First-principles data

hydroxylated m-HfO₂(1̄11) with terminal and bridging OH coverages of 2.3 and 2.3 nm⁻², surface Hf atom (bonded to 6 O, and to N of the adsorbate; 1.5 Å below the adsorbate-free surface's top heavy atom) beside the adsorbed product of the step O-H* + O-Zr(C5H5)(NMe2)2* → (O)2Zr(C5H5)(NMe2)* + HNMe2 (earlier: ZrCp(NMe2)3 binds at O-H and loses NMe2 as HNMe2), areal coverage of 0.76 per square nanometer
functional: r²SCAN ΔSCF on r²SCAN+rVV10 geometries
remark: its lab check passed, but had no case like this; the product may have lower forms; less sure for a transition metal in a compound
Hf 4f7/2 binding energy shift relative to the substrate peak: -0.11 eV
initial-state term of ΔE_B(Hf 4f7/2) relative to the substrate line: -0.10 eV
final-state contribution to the Hf 4f7/2 core-level shift relative to the substrate peak: -0.01 eV